Simulation summary

| Formula | Symmetry | Case | Method | Mean atomic volume [Å^3/atom] |
|---|---|---|---|---|
| InGaPAs | Pm | under biaxial strain of +1.2% in the (100) plane | LDA | 24 |
| Sn3GeSi2N8 | Pm | +0.75% biaxial strain in the (010) plane | PET-OMat-S+D3(BJ) (machine-learned potential) | 14 |
| InGaP₂ | P3m1 | [11-20] axis strained uniaxially by +1% | PBEsol | 23 |
| SnGeSi₈ | R3m | - | PBEsol | 22 |